First-principles data

Ga-doped wurtzite Zn0.67Mg0.33O with Ga on 4.17% of cation sites and charge-compensating vacancies on 2.08% of cation sites, zero external stress, random alloy modelled by one Zn29Mg16Ga2O48 SQS, no domain walls / DFT (LDA) (remark: not checked against measurements) / piezoelectric modulus e33 1.51 C/m2 / piezoelectric modulus e31 -0.66 C/m2 / piezoelectric modulus e15 -0.48 C/m2 / effective piezoelectric stress coefficient e31,f of a clamped film -1.52 C/m2
zinc-blende InP (F-43m), Be migration by the interstitial mechanism, path: the lowest for long-range travel, charge +2 / DFT (r2SCAN) (remark: a rival form or path lies close; this method missed its lab check) / lowest principal value of the elastic dipole difference, saddle point minus orientation-averaged ground state (positive = expansive) -3.7 eV / ΔP_2 (ΔP_1 ≤ ΔP_2 ≤ ΔP_3), principal values of the saddle-point elastic dipole minus the orientation-averaged ground-state dipole, positive = expansive -2.8 eV / highest principal value of the activation elastic dipole tensor (saddle point minus orientation-averaged ground state, positive for expansion) 4.4 eV
gas-phase dissociative electron attachment e⁻ + NbCl5(OMe2) → NbCl5⁻ + Me2O / ωB97M-V//ωB97X-D3(BJ) (remark: not checked against measurements) / 0 K thermochemical threshold energy -2.62 eV
4H-SiC (P6_3mc), B atom occupying a Si lattice site paired with a Mg atom occupying a Si lattice site, both on k sites of Si, spin moment 2 μB in charge state +1 and 3 μB in charge state 0 / hybrid DFT (HSE06) (remark: the spin is unsure) / configuration-coordinate difference ΔQ between the q = +1 and q = 0 equilibrium geometries 2.83 amu^½ Å / maximum atomic displacement between charge states +1 and 0 0.41 Å
substitutional Si on the Ge site in a freestanding puckered GeS monolayer / hybrid DFT (HSE06) / stable charge state at midgap Fermi level 0.00 e / most positive stable charge state 1 e / minimum stable defect charge q_min 0.00 e
interstitial C at the Σ11 (113)[1-10] symmetric tilt grain boundary in fluorite CoSi2, one solute atom per 0.94 nm² / RPBE (remark: not checked against measurements; it's nearly two separate defects in one place) / segregation energy from its most stable form, which pushes one Co off its site into an interstice, in bulk CoSi2 (negative if bound) (most stable site) -0.92 eV
dissociation of adsorbed SiH3CH3 into SiH2CH3* and H* on the Ni/Si-terminated (111) surface of NiSi at an EtCp precoverage of 1.9 nm⁻², A = 1.54 nm² / optB88-vdW//rev-vdW-DF2 (remark: not checked against measurements) / energy change of the surface reaction, each species adsorbed on its own -1.34 eV
ordered Hf0.5Zr0.5O2 (Pc), O vacancy paired with a Zr vacancy, O site, CN = 1 Hf + 2 Zr, ⟨d⟩ = 2.11 Å, M = 1 μB (q = -1) and 0 μB (q = -2) / hybrid DFT (HSE06) (remark: one charge is never the lowest (negative U); such energies were too low in their lab check) / vertical transition energy for radiative electron capture, initial charge state -1 2.68 eV / vertical photoionisation energy for electron release from charge state -2 5.47 eV
the reaction Zn(C2H5)2* + WO2Cl2* → Zn(C2H5)2Cl* + WO2Cl* on W(110) / harmonic transition-state theory on RPBE//rev-vdW-DF2 (remark: a bond is so stretched that an adsorbate may be little more than its pieces; the path's real top is probably higher; only an estimate, as no saddle converged) / log10 of the reverse rate constant in s⁻¹ at 300 °C, per site at unit coverages -2.5
shorted metal-ferroelectric-metal structure of Pca2_1 Hf0.5Zr0.5O2(001) with W(110) as top and bottom electrodes, N = 8 cation planes, ordered solid solution, bcc W coherently strained to the film, abrupt single-domain slab, P measured from cubic Fm-3m fluorite, one monolayer of Pt in place of the top electrode's first plane / PBEsol on r2SCAN+rVV10 geometries (remark: not checked against measurements; an electrode reconstructed) / interface-averaged electron Schottky barrier in the up-polarized state minus that in the down-polarized state 0.27 eV / ΔE (P_up state minus P_down state) -1.02 J/m^2
gaseous W(CO)4(SMe2), name: tetracarbonyl(dimethyl sulfide)tungsten / binary-encounter-Bethe (BEB) theory on G0W0 levels//ωB97X-D3(BJ) (remark: not checked against measurements) / maximum total electron-impact ionization cross section 29.3 Å² / electron kinetic energy at the ionisation cross-section peak (E_peak) 76 eV
Pd(111) slab, initially bare, with Cl surface coverage of 3.8 atoms per square nanometre, reaction HCl(g) → Cl(surface) + 1/2 H2(g), cell area 0.79 nm² / rev-vdW-DF2//r2SCAN+rVV10 (remark: r2SCAN+rVV10 missed its lab check; its electronic state is in doubt; r2SCAN+rVV10's magnetism here may be an artefact) / mean differential reaction energy over the range from zero to this coverage -0.95 eV